First-principles data

[HISS] tetragonal SrTiO3 (I4/mcm), vacancy of Ti, net spin 1 μB at charge -1 and 0 μB at charge -2, in a metastable form at charge -2 (remark: one charge is never the lowest (negative U); depends on the cell's size; may include a distortion of the host itself; this method missed its lab check): ε(1-/2-) − E_v = 2.28 eV, E_c − ε(1-/2-) = 1.78 eV
[DD-RSH-CAM] ZrPbO3 (Pbam), Li_Pb, on the 4g site with 4 O neighbours at a mean 2.50 Å (remark: this method missed its lab check): ε(3+/1-) − E_v = 0.80 eV, E_c − ε(3+/1-) = 3.63 eV
[r2SCAN] wurtzite AlN (P63mc), Zn_Al-H_i associate, net spin 1 μB at charge +1 and 0 μB at charge 0 (remark: one charge would lose its carrier to a band; this method missed its lab check): ε(1+/0) − E_v = -0.16 eV, E_c − ε(1+/0) = 5.06 eV
[r2SCAN] ferroelectric orthorhombic HfO2, C_O-Ta_Hf associate, in its lowest form at each charge (remark: its two charges lie on unlike sites or axes; not checked against measurements): ε(3+/1-) − E_v = 1.99 eV, linear pressure coefficient of ε(+3/-1) − E_VBM = -2 meV/GPa, pressure coefficient of the depth of the (+3/-1) charge transition level below the conduction band edge = 13 meV/GPa
[r2SCAN] alpha-Al2O3, Hf_Al-V_Al associate, in its lowest form at each charge (remark: not checked against measurements): ε(0/1-) − E_v = 0.84 eV, linear pressure coefficient of ε(0/-1) − E_VBM = 2 meV/GPa, pressure coefficient of the depth of the (0/-1) charge transition level below the conduction band edge = 48 meV/GPa
[r²SCAN with HSE06 band edges] Al7BN8 (Cm), W_B, an ordered alloy (remark: spin-orbit coupling matters here, and is left out; less sure for a partly filled d or f shell; the host's gap may be too narrow): ε(2+/1+) − E_v = 2.07 eV, E_c − ε(2+/1+) = 3.02 eV, ε(1+/0) − E_v = 3.76 eV, E_c − ε(1+/0) = 1.33 eV, ε(0/1-) − E_v = 4.26 eV, E_c − ε(0/1-) = 0.82 eV
[HSE06] Ga adatom on free-standing monolayer 2H-MoTe2 (remark: the defect holds the carrier little better than the perfect sheet does; a charge is only barely stable; such values missed their lab check): ε(0/1-) − E_v = 1.49 eV, E_c − ε(0/1-) = 0.08 eV, (0/-1) charge transition level relative to the vacuum level = -3.73 eV
[DD-r²SCAN] diamond cubic Si (Fd-3m), S on Si's site next to interstitial O, net spin 1 μB at charge +1 and 0 μB at charge 0, in a metastable form at charge 0: ε(1+/0) − E_v = 0.91 eV, E_c − ε(1+/0) = 0.24 eV